Calculated properties

We ran r2SCAN on r2SCAN+rVV10 geometries on the reaction Si-O + NH3 → Si-NH2 + H-O of one molecule with one Si-O bond in amorphous silicon oxyfluoride (SiOF) whose F atomic fraction is 7% (represented by Si36F8O68) (attack on Si bonded to 1 F and 3 O, at one 1.61 Å bond chosen for a low-energy TS, the leaving O linking 2 Si at 135°) (remark: the same calculation in r2SCAN+rVV10 missed its lab check on reaction energies; the glass is a bond-switching model) and found that its energy of reaction from the separated gas molecule and glass, negative when energetically favored is 0.37 eV.
We ran rev-vdW-DF2 on the dissociation of adsorbed SiHCl3 into adsorbed SiHCl2 and Cl on Mo(111) (remark: not checked against measurements) and found that its reaction energy with each species adsorbed separately is -2.89 eV.
We ran optB88-vdW//rev-vdW-DF2 on the reaction AlHCl* → AlH* + Cl* on Ir(111) (remark: this method puts whole depositions too far uphill; a bond is so stretched that an adsorbate may be little more than its pieces) and found that its reaction energy with each species adsorbed separately is 1.13 eV.
When the etch step (*N)2(*NH)Si(OH) + HF(g) + HF(g) → (*N)2(*NH)SiF + HF(g) + H2O(g) (HF replacing OH, with a second HF as the proton's relay) on (0001) face of beta-Si3N4 carrying 6.0 OH and 6.0 NH groups per square nanometer (lateral cell size: 1.50 nm²) is calculated with r2SCAN+rVV10 (remark: not checked against measurements; the surface is metastable, as it has a lower form), the net energy change from isolated reactants to isolated products is -0.33 eV.
When the reaction Si-O + H2O → Si-OH + H-O of one molecule with one Si-O bond in amorphous Hf2Si2O5N2 network (attack at Si bearing 3 O and 1 N, leaving O 2-fold coordinated by Si with a 132° bond angle, one 1.62 Å bond chosen for low TS and product energies) is calculated with PBE0-D3(BJ) on r2SCAN+rVV10 geometries (remark: the same calculation in r2SCAN+rVV10 missed its lab check on reaction energies; a learned potential made the glass; other bonds change too; the search is unsure in glasses with a metal; includes a lasting rearrangement of the glass), the energy of reaction from the separated gas molecule and glass, negative when energetically favored is -1.15 eV.
We ran rev-vdW-DF2//r2SCAN+rVV10 on the reaction Si-H* + Hf(NMe2)4 → Si-Hf(NMe2)3* + HNMe2 (Hf(NMe2)4 = tetrakis(dimethylamido)hafnium) on 4H-SiC(0001), with one H on each top Si atom (0.98 nm² cell) (remark: not checked against measurements; on the hexagonally stacked one of this polytype's two terraces) and found that its E(separated products) − E(separated reactants) is 0.35 eV.
When the reaction CH2CHCHCH2* → CH2CHCCH2* + H* on Rh(211) is calculated with RPBE//rev-vdW-DF2 (remark: not checked against measurements), the reaction energy with each species adsorbed separately is 0.91 eV.
When the reaction Ti(C6H6)* → Ti* + C6H6* on Al-terminated γ-TiAl(110) is calculated with rev-vdW-DF2 (remark: this method puts whole depositions too far uphill), the reaction energy with each species adsorbed separately is 1.96 eV.
We ran r2SCAN+rVV10//rev-vdW-DF2 on the reaction CH2CC* → CH2C* + C* on Mo/N-terminated β-Mo2N(001) (remark: not checked against measurements; the program warned about an electronic state) and found that its reaction energy with each species adsorbed separately is -0.67 eV.
We ran RPBE//rev-vdW-DF2 on NH3* + F* -> NH2* + HF* on Al/Co-terminated CoAl (110) (remark: not checked against measurements) and found that its reaction energy with each species adsorbed separately is 0.79 eV.
When the reaction Si-N + HF → Si-F + H-N of one molecule with one Si-N bond in amorphous Si2N2O network (site-averaged over 3 representative bonds) is calculated with r2SCAN+rVV10 (remark: this method missed its lab check on reaction energies; a learned potential made the glass; many such bonds gave no path; at some sites the attacked bond doesn't fully break), the energy of reaction from the separated gas molecule and glass, negative when energetically favored is 0.18 eV.
When the formation of Mo(C6H6)* and cyclo[CCHCHCHCHCH]* from Mo(cyclo[CCHCHCHCHCH])(C6H6)* on the Mo3Si(110) surface terminated by Si atoms is calculated with rev-vdW-DF2 (remark: this method puts whole depositions too far uphill), the reaction energy with each species adsorbed separately is -0.59 eV.
When the reaction Hf(N(CH3)2)(NH)* + H* → Hf(NH)* + HN(CH3)2* on Hf/N-terminated HfN(100) is calculated with optB88-vdW//rev-vdW-DF2 (remark: this method puts whole depositions too far uphill; the program warned about an electronic state), the reaction energy with each species adsorbed separately is 1.65 eV.
When the reaction O-[C5H13O2Si]* + HfI4 → O-HfI3* + [C5H13O2Si]I at a full inhibitor layer of trimethoxy(propyl)silane (bound by Si(nPr)(OMe)3 + H* → SiC5H13O2* + CH4O; 2.8 per nm²) on amorphous SiO2 with 4.1 OH per nm² (1.45 nm² cell) is calculated with rev-vdW-DF2//r2SCAN+rVV10 (remark: not checked against measurements; one patch of a glass that a learned potential made; the separated products may be too high; the slab has a lower form), the E(separated products) − E(separated reactants) is 0.05 eV.
When the dissociation of adsorbed CF2C(O)O into adsorbed CFC(O)O and F on Cu(111) is calculated with RPBE//rev-vdW-DF2 (remark: not checked against measurements), the reaction energy with each species adsorbed separately is 0.15 eV.
When the reaction CHNCH* → HCN* + CH* on Si-terminated tetragonal MoSi2(112) is calculated with rev-vdW-DF2 (remark: not checked against measurements; the surface itself rearranges), the reaction energy with each species adsorbed separately is -0.93 eV.
When the reaction SiH2F* → SiH2* + F* on Si-terminated C54-TiSi2(111) is calculated with optB88-vdW//rev-vdW-DF2 (remark: not checked against measurements), the reaction energy with each species adsorbed separately is 0.08 eV.
We ran rev-vdW-DF2 on the reaction SiClI3* → SiI3* + Cl* on Si-terminated CoSi2(111) (remark: not checked against measurements) and found that its reaction energy with each species adsorbed separately is -1.01 eV.
When the reaction Al(N(CH3)2)F2* → AlF2* + N(CH3)2* on Al-terminated Al3Ti(110) is calculated with r2SCAN+rVV10//rev-vdW-DF2 (remark: this method puts whole depositions too far uphill), the reaction energy with each species adsorbed separately is 0.45 eV.
When the etch step (*Ge)(*Si)SiCl2 → the surface without it + SiCl2(g) (SiCl2 leaving; once the site has reacted with 1 HCl) on 2×1-reconstructed Si0.5Ge0.5(100) surface, one Cl per dimer atom (in-plane supercell area: 1.22 nm2) is calculated with RPBE//r2SCAN+rVV10 (remark: not checked against measurements; includes the strain of a crowded layer; one random arrangement of the alloy; the product is barely a minimum), the reaction energy to the adsorbed products, before desorption is 1.46 eV.
We ran r2SCAN+rVV10//rev-vdW-DF2 on C2H5* → CH3* + CH2* on the Ni/Si-terminated NiSi(010) surface (b < a < c) (remark: not checked against measurements) and found that its reaction energy with each species adsorbed separately is -0.57 eV.
We ran optB88-vdW//r2SCAN+rVV10 on the reaction O-H* + Ru(chd)(CO)3 → O-Ru(CO)3(chd·H)* (Ru(chd)(CO)3 = tricarbonyl(1,3-cyclohexadiene)ruthenium) on amorphous MoO3 with 4.1 OH/nm² (model of the native oxide on Mo) (1.46 nm² periodic slab model) (remark: not checked against measurements; one patch of a glass that a learned potential made) and found that its reaction energy to the adsorbed products, relative to the separated reactants is -1.22 eV.
We ran r2SCAN+rVV10//rev-vdW-DF2 on the reaction CH3O* → HCHO* + H* on Si-terminated TaSi2(10-12) (remark: not checked against measurements; the surface itself rearranges) and found that its reaction energy with each species adsorbed separately is 0.18 eV.
We ran HSE06-D3(BJ)//r2SCAN+rVV10 on the reaction O-H* + Ru(chd)(CO)3 → O-Ru(CO)3(chd·H)* (Ru(chd)(CO)3 = tricarbonyl(1,3-cyclohexadiene)ruthenium) on amorphous Al2O3 film surface with an areal OH density of 7.2/nm² (1.11 nm² periodic slab model) (remark: not checked against measurements; one patch of a glass that a learned potential made; the slab has a lower form) and found that its reaction energy to the adsorbed products, relative to the separated reactants is 0.19 eV.
We ran r2SCAN+rVV10 on the reaction PH2* → PH* + H* (decomposition of an adsorbed fragment; the group's H moves to a surface Ge atom that is bonded to its site, and its P atom bonds to a surface Ge atom that is bonded to its site) at neighbouring atoms of two dimers in one row (Ge-PH2 and Ge-H) on Ge(001)-(2×1), bare except at the reaction site (2.56 nm² simulation cell) (remark: not checked against measurements) and found that its reaction energy (negative = exothermic) is -0.07 eV.
We ran rev-vdW-DF2 on H abstraction from adsorbed SiH3OC(CH3)(CHC(CH3)(O)), giving SiH2OC(CH3)(CHC(CH3)(O))* + H*, on Co(0001) (remark: not checked against measurements; a lower, chelated state may have been missed) and found that its reaction energy with each species adsorbed separately is -2.36 eV.
We ran rev-vdW-DF2 on acac ligand loss from Al(acac)I* to form AlI* + acac* on the Al/Ir-terminated (110) surface of IrAl (acac: acetylacetonate) (remark: this method puts whole depositions too far uphill) and found that its reaction energy with each species adsorbed separately is 0.90 eV.
We ran r2SCAN+rVV10//rev-vdW-DF2 on the bond-breaking step that turns adsorbed SiClN(CH3)2 into adsorbed SiN(CH3)2 plus chlorine adatom on Si/Ti-terminated Ti5Si3(0001) (remark: not checked against measurements; run without spin, with rev-vdW-DF2's change with spin added; the program warned about an electronic state) and found that its reaction energy with each species adsorbed separately is -0.95 eV.
We ran rev-vdW-DF2 on CH2C(C)CHO* + O* → CH2C(C)CO* + OH* on Ru(10-15) (remark: not checked against measurements) and found that its reaction energy with each species adsorbed separately is 0.24 eV.
We ran ωB97M-V//r2SCAN+rVV10 on the reaction O-H* + HfCl4 → O-HfCl3* + HCl at a full inhibitor layer of hexanethiol (bound by HexSH + OH* → C6H13S* + H2O; 4.2 per nm²), less one molecule per cell, on amorphous HfO2 film surface with an areal OH density of 6.7/nm² (1.19 nm² periodic slab model) (remark: not checked against measurements; one patch of a glass that a learned potential made; the separated products may be too high) and found that its E(separated products) − E(separated reactants) is -1.29 eV.
We ran optB88-vdW//rev-vdW-DF2 on the bond-breaking step that turns adsorbed AlClF into adsorbed AlF plus chlorine adatom on Al/Rh-terminated RhAl(110) (remark: this method puts whole depositions too far uphill) and found that its reaction energy with each species adsorbed separately is 0.12 eV.
We ran optB88-vdW//rev-vdW-DF2 on SiH3SiH2* → SiH3* + SiH2* on Co/Si-terminated CoSi(100) (remark: not checked against measurements) and found that its reaction energy with each species adsorbed separately is 0.35 eV.